Crystal & Symmetry & Case & Method & Remark & Result \\
\hline
monoclinic Ta$_{9}$Ir & C2/m, #12 & +1% uniaxial strain along [010] & r2SCAN & - & longest distance from Ta to its first shell of neighbours 3.315 Å; mean transverse strain -0.347 % \\
triclinic Ag$_{2}$B$_{2}$S$_{3}$Se & P1, #1 & P1 order with 42% unlike pairs & HSE06 & - & formation energy -0.27 eV per atom \\
tetragonal Sr$_{2}$SH$_{2}$ & I4/mmm, #139 & - & PBEsol & - & static dielectric constant 12.7 \\
monoclinic PS$_{2}$ & C2/m, #12 & on the lattice of AsS2 & MGGAC & - & hole mass (harmonic mean over directions) 0.350 m_e \\
SrAl2P2 & P63/mmc & - & MACE-MPA-0 (machine-learned potential) & without LO-TO splitting & highest zone-center phonon 406 cm⁻¹ \\
hexagonal BaMg$_{6}$Ag$_{4}$ & P-6m2, #187 & +4.5% shear strain between [11-20] and [0001] & PBEsol & - & density of states within about 0.4 eV of the Fermi level 0.537 states/eV per atom; energy relative to the unstrained cell 2.103 meV/atom; shear stress 0.751 GPa \\
tetragonal TiMnS$_{8}$ & P422, #89 & - & PBEsol & - & formation energy -0.47 eV per atom \\
LaPt2Al2 & P4/nmm & - & PBEsol & - & density of states within about 0.2 eV of the Fermi level 0.778 states/eV per atom \\
Hf3Co2Li3 & P-62m & - & r2SCAN & - & calculated band gap 0.00 eV \\
Pb2CdS3 & I4/mmm & - & PBEsol & - & formation energy -0.53 eV per atom \\
tetragonal FePd$_{2}$Rh & I-4m2, #119 & - & LDA & - & calculated band gap 0.00 eV \\
Cd2ZnSSe2 & Cmc21 & -1.2% uniaxial strain along [100] & HSE06 & - & longest distance from Se to its first shell of neighbours 2.657 Å; mean transverse strain 0.398 % \\
tetragonal CsMnSb & P4/nmm, #129 & on the lattice of RbMnSb & SCAN & - & electron effective mass 0.38 electron masses \\
Ni2Pd4Cu3Al3 & P3m1 & - & SevenNet-l3i5 (machine-learned potential) & - & elastic constant C11 208.7 GPa; elastic constant C12 146.7 GPa; elastic constant C13 112.5 GPa; elastic constant C33 258.3 GPa; elastic constant C44 4.63 GPa \\
cubic NaCaTlSn & F-43m, #216 & - & rev-vdW-DF2 & - & volume 27.5 Å³ per atom \\
tetragonal BaNb$_{5}$O$_{8}$ & P4/m, #83 & - & PBEsol+DMFT & - & largest lasting moment of a d shell in the paramagnet 0.098 μB; largest instantaneous moment of a d shell 1.541 μB; mass enhancement of the quasiparticles 1.108 \\
rhombohedral TaRuCu$_{3}$Pt & R3m, #160 & - & r²SCAN+SOC & - & density of states within about 0.4 eV of the Fermi level 0.780 states/eV per atom \\
monoclinic NaLiV$_{2}$Se$_{3}$S & C2/m, #12 & +1.5% biaxial strain in the (001) plane & r²SCAN+D3(BJ) & - & electron effective mass 0.89 electron masses \\
monoclinic CaTiGe$_{2}$O$_{7}$ & C2, #5 & +1% biaxial strain in the (001) plane & r2SCAN & - & energy relative to the unstrained cell 1.297 meV/atom; mean in-plane stress, positive in tension 1.891 GPa \\
hexagonal Y$_{2}$NiGe$_{3}$ & P6/mmm, #191 & -1.5% biaxial strain in the (11-20) plane & r2SCAN & - & lattice constant a 8.080 Å; lattice constant c 4.019 Å; density 6.566 g/cm³; mean distance to the nearest neighbour 2.522 Å; shortest distance from Y to its first shell of neighbours 3.030 Å; longest distance from Y to its first shell of neighbours 3.171 Å \\
orthorhombic V$_{3}$PtB$_{4}$ & Pmmm, #47 & - & PET-OMat-S (machine-learned potential) & - & formation energy -0.70 eV per atom \\
monoclinic Ag$_{3}$BiSe$_{4}$ & Pc, #7 & - & HSE06 & doubtful: it includes the strain energy of another functional's geometry & energy relative to the I-42m order 67.66 meV/atom \\
trigonal Cs$_{2}$PdTeO$_{6}$ & P-3m1, #164 & - & PBEsol & - & formation energy -1.23 eV per atom \\
monoclinic LaPtAu$_{2}$ & C2/c, #15 & +1.6% uniaxial strain along [100] & MACE-MPA-0 (machine-learned potential) & - & energy relative to the unstrained cell 1.102 meV/atom; uniaxial stress, positive in tension 0.978 GPa \\